Within DFT-r2SCAN, intermetallic ZrCu3Zn2 (space group P6_3/mmc) is found to have a unscreened plasma energy of free electrons of 4.15 eV, a least unscreened plasma energy over polarisations of 3.81 eV, a lowest plasmon of 14.03 eV, a plasmonic quality −ε1/ε2 at 633 nm of 0.52, a sunlight absorbed by an opaque piece of 38 % and a daylight through a 10 nm film of 33 %.
Within DFT-r2SCAN, intermetallic Zr2CoAg (space group P4/mmm) is found to have a unscreened plasma energy of free electrons of 3.94 eV, a least unscreened plasma energy over polarisations of 2.33 eV, a lowest plasmon of 13.08 eV, a plasmonic quality −ε1/ε2 at 633 nm of 0.12, a sunlight absorbed by an opaque piece of 40 % and a daylight through a 10 nm film of 31 %.
LaPd2Au2Zn (space group Cmmm) was studied in DFT-r2SCAN, where its unscreened plasma energy of free electrons equals 5.00 eV, its least unscreened plasma energy over polarisations equals 3.54 eV, its lowest plasmon equals 8.84 eV, its plasmonic quality −ε1/ε2 at 633 nm equals 0.19, its sunlight absorbed by an opaque piece equals 38 % and its daylight through a 10 nm film equals 31 %.
intermetallic CaCuZn3 (space group Cmcm) was studied in DFT-r2SCAN, where its unscreened plasma energy of free electrons equals 6.51 eV, its least unscreened plasma energy over polarisations equals 5.84 eV, its lowest plasmon equals 11.05 eV, its plasmonic quality −ε1/ε2 at 633 nm equals 1.9, its sunlight absorbed by an opaque piece equals 18 % and its daylight through a 10 nm film equals 34 %.